According to r2SCAN+U, HfO₄V in C2/m, monoclinic (T = 600 K) has a lattice thermal conductivity of 3.7 W/(m K), an isotopically pure lattice thermal conductivity of 3.7 W/(m K), a lattice thermal conductivity in 100 nm grains of 2.9 W/(m K), a lattice thermal diffusivity of 1.3 mm²/s, an isochoric heat capacity of 2.93 MJ/(m³ K) and a heat capacity weighted anharmonic linewidth percent of frequency of 5.2.
According to r2SCAN, O₂Se₂SnSr₂ in C2/m, monoclinic (T = 300 K) has a lattice thermal conductivity of 3.5 W/(m K), an isotopically pure lattice thermal conductivity of 3.5 W/(m K), a lattice thermal conductivity in 100 nm grains of 2.6 W/(m K), a lattice thermal diffusivity of 2.0 mm²/s, an isochoric heat capacity of 1.73 MJ/(m³ K) and a heat capacity weighted anharmonic linewidth percent of frequency of 2.1.
At the r2SCAN level, Gd2Si2O7 in P21/c (at 600 K) shows a lattice thermal conductivity of 1.8 W/(m K), an isotopically pure lattice thermal conductivity of 1.8 W/(m K), a lattice thermal conductivity in 100 nm grains of 1.6 W/(m K), a lattice thermal diffusivity of 0.58 mm²/s, an isochoric heat capacity of 3.09 MJ/(m³ K) and a heat capacity weighted anharmonic linewidth percent of frequency of 3.7.
At the r2SCAN level, Cu₂In₂S₆Si in Cc, monoclinic (T = 300 K) shows a lattice thermal conductivity of 1.2 W/(m K), an isotopically pure lattice thermal conductivity of 1.2 W/(m K), a lattice thermal conductivity in 100 nm grains of 0.78 W/(m K), a lattice thermal diffusivity of 0.65 mm²/s, an isochoric heat capacity of 1.78 MJ/(m³ K) and a heat capacity weighted anharmonic linewidth percent of frequency of 7.1.
At the r2SCAN level, SrBiO(AsO4) in P-1 (at 600 K) shows a lattice thermal conductivity (a) of 1.6 W/(m K), a lattice thermal conductivity (b) of 1.5 W/(m K) and a lattice thermal conductivity (c) of 1.8 W/(m K).
At the r2SCAN+rVV10 level, Au₂BaGeSSe₃ in P1, triclinic (T = 300 K) shows a lattice thermal conductivity of 0.93 W/(m K), an isotopically pure lattice thermal conductivity of 0.93 W/(m K), a lattice thermal conductivity in 100 nm grains of 0.74 W/(m K), a lattice thermal diffusivity of 0.63 mm²/s, an isochoric heat capacity of 1.47 MJ/(m³ K) and a heat capacity weighted anharmonic linewidth percent of frequency of 3.3.
At the r2SCAN+rVV10 level, AgSe₈Y₅ in F4̄3m, cubic (T = 600 K) shows a lattice thermal conductivity of 0.88 W/(m K), an isotopically pure lattice thermal conductivity of 0.88 W/(m K), a lattice thermal conductivity in 100 nm grains of 0.72 W/(m K), a lattice thermal diffusivity of 0.62 mm²/s, an isochoric heat capacity of 1.41 MJ/(m³ K) and a heat capacity weighted anharmonic linewidth percent of frequency of 5.4.
At the r2SCAN+U level, CrGeVO6 in P42nm (at 600 K) shows a lattice thermal conductivity of 5.2 W/(m K), an isotopically pure lattice thermal conductivity of 5.2 W/(m K), a lattice thermal conductivity in 100 nm grains of 4.4 W/(m K), a lattice thermal diffusivity of 1.3 mm²/s, an isochoric heat capacity of 3.89 MJ/(m³ K) and a heat capacity weighted anharmonic linewidth percent of frequency of 4.6.
According to r2SCAN+rVV10, Bi2GeSe4 in R3m (at 300 K) has a lattice thermal conductivity of 1.6 W/(m K), an isotopically pure lattice thermal conductivity of 1.7 W/(m K), a lattice thermal conductivity in 100 nm grains of 1.3 W/(m K), a lattice thermal diffusivity of 1.1 mm²/s, an isochoric heat capacity of 1.48 MJ/(m³ K) and a heat capacity weighted anharmonic linewidth percent of frequency of 3.0.
At the r2SCAN level, AlMgO₅P in P2₁/c, monoclinic (T = 300 K) shows a lattice thermal conductivity (a) of 8.7 W/(m K), a lattice thermal conductivity (b) of 9.8 W/(m K) and a lattice thermal conductivity (c) of 11 W/(m K).
At the r2SCAN level, LiPdGaF6 in P-31c (at 600 K) shows a lattice thermal conductivity of 2.9 W/(m K), an isotopically pure lattice thermal conductivity of 2.9 W/(m K), a lattice thermal conductivity in 100 nm grains of 2.4 W/(m K), a lattice thermal diffusivity of 0.83 mm²/s, an isochoric heat capacity of 3.47 MJ/(m³ K) and a heat capacity weighted anharmonic linewidth percent of frequency of 7.6.
According to r2SCAN+rVV10, Sr4BiPO in I4mm (at 300 K) has a lattice thermal conductivity (a) of 1.7 W/(m K), a lattice thermal conductivity (b) of 1.7 W/(m K) and a lattice thermal conductivity (c) of 1.3 W/(m K).